First-principles data

When hexagonal LiKTe (P6₃/mmc) is calculated with LDA, the hole conductivity effective mass (directional harmonic mean) is 0.518 m_0, the Hill shear modulus is 15.89 GPa, the isotropic Young's modulus in the Voigt–Reuss–Hill (VRH) scheme is 38.61 GPa, the C11 is 55.15 GPa and the C12 is 14.71 GPa. We ran AM05 on triclinic AlSnCsF₆ (P1) (remark: doubtful) and found that its hole conductivity effective mass (directional harmonic mean) is 2.121 m_0. We ran r2SCAN+D3(BJ) on monoclinic ordered As₂Se₁.₅Te₁.₅ (Cm) (remark: doubtful) and found that its hole conductivity effective mass (directional harmonic mean) is 0.284 m_0. When cubic SnCs₂H₆ (Fm3̄m) is calculated with r2SCAN+SOC, the hole conductivity effective mass (directional harmonic mean) is 1.468 m_0. When tetragonal BVO₄ (I4₁/amd) is calculated with PBEsol, the hole conductivity effective mass (directional harmonic mean) is 1.872 m_0, the Hill shear modulus is 175.6 GPa, the isotropic Young's modulus in the Voigt–Reuss–Hill (VRH) scheme is 434.1 GPa, the C11 is 525.8 GPa and the C12 is 61.56 GPa. We ran r²SCAN on Hf2N2Se (Immm) and found that its hole conductivity effective mass (directional harmonic mean) is 0.391 m_0. When orthorhombic Zn₃HgS₂Se₂ (Cmm2) is calculated with r2SCAN-L, the hole conductivity effective mass (directional harmonic mean) is 0.278 m_0. When Cs3SO4F (P-43m) is calculated with PBEsol (remark: doubtful), the hole conductivity effective mass (directional harmonic mean) is 2.588 m_0.